Computed values

Crystal & System & Functional & Remark & Result \\
\hline
β-Si3N4(0001) with 6.0 NH2/nm² and 6.0 NH/nm² & band of the umbrella of CH3 bonded to N (mixed with the antisymmetric deformation of CH3 bonded to N; 4 modes per cell) at the reacting site after the step N-H* + SiMe2(NMe2)2 → N-SiMe(NMe2)2* + CH4, 1.5 nm² supercell & rev-vdW-DF2 & not checked against measurements; the product may have lower forms & IR intensity per cell from the dynamic dipole normal to the surface 2.4 km/mol \\
the aqueous cleavage of the B-O bond of B(OH)2-OSi(OH)3 (a cluster model of borosilicate glass) by F⁻ with NH4⁺ & 3 further explicit waters, etchant at 1 mol/L, its parts already together, associative path & LC-ωPBE-D3(BJ)/SMD//B3LYP-D4 & this method missed its lab check & Gibbs free energy of activation ΔG‡ at 25 °C for the greatest climb from the reactants or any previously reached minimum 66.3 kJ/mol; log10 of the Eyring rate constant per bond (s⁻¹) at 25 °C and 1 M preassociated etchant 1.2 \\
bare W(100) & one impact of a neutral 8 eV He atom, incident along the normal, on a line that passes 0.90 Å from W at the top and 1.31 Å from W 1.5 Å below the top, slab at 0 K, depths below the host's highest atom, negative above it & r2SCAN molecular dynamics & one trajectory, not a mean & projectile depth after 19.8 fs -0.85 Å; projectile depth after 23.9 fs -1.05 Å; projectile depth after 31.1 fs -1.63 Å; projectile depth after 38.1 fs -2.28 Å; projectile depth after 44.9 fs -2.98 Å; projectile depth after 51.8 fs -3.69 Å \\
β-gallium sesquioxide & Ag-for-Ga substitution (AgGa), most favourable atomic arrangement for each defect charge & HSE06 & the supercell may bias an open shell's anisotropy; not checked against measurements & defect level E(+1/0) − E_v, hydrostatic strain with ΔV/V₀ = -1.5% 1.082 eV; defect level E(+1/0) − E_v, hydrostatic strain with ΔV/V₀ = +1.5% 1.002 eV; (+1/0) charge transition level above the VBM at -2% biaxial strain in the (001) plane 1.141 eV; (+1/0) charge transition level above the VBM at +2% biaxial strain in the (001) plane 0.845 eV; ε(+1/0) − E_VBM under [100] uniaxial stress at -1% strain 1.081 eV; ε(+1/0) − E_VBM under [100] uniaxial stress at +1% strain 1.002 eV \\
pseudomorphic Ir bilayer on the Ru(0001) surface & - & RPBE & the added element's arrangement is assumed & electron work function 5.44 eV \\
H-covered Si(001)-2×1 with unrebonded SB steps & reaction Si3H8(g) + H* → Si2H5* + SiH4(g) (exchange with a surface group; the molecule's Si atom gives one of its own H atoms to the leaving group, and takes the surface's) at a surface Si atom at a step's edge, 4.73 nm² cell & transition-state theory on ωB97M-V//r2SCAN+rVV10 & not checked against measurements & base-10 logarithm of the rate constant (s⁻¹) at 800 °C, with the adsorbed state as the initial state 4.8; base-10 logarithm of the rate constant (s⁻¹) at 1000 °C, with the adsorbed state as the initial state 5.9 \\
oxidation of the Ge–Si bond in Ge(OSiH3)2(SiH3)-SiH3 (a cluster model of SiGe beneath its native oxide) by HO2⁻ in aqueous solution & 3 additional explicit water molecules, 1 M etchant, stepwise oxidation & ωB97M-V/C-PCM//B3LYP-D4 & this method missed its lab check; no saddle was found, so a constrained structure stands in for it & ΔG of TS2 vs. separated reactants (Ge–Si cleavage, 25 °C) -18.4 kJ/mol \\
In2O3 in the amorphous phase & O atom (neighbours In at 2.05 Å (which has 4 O), In at 2.07 Å (5 O), In at 2.08 Å (5 O)), quenched, defect-free, sample ID 2 & r2SCAN ΔSCF & not checked against measurements; a learned potential made the glass & O 1s BE shift vs. mean O BE of the defect-free film -0.01 eV \\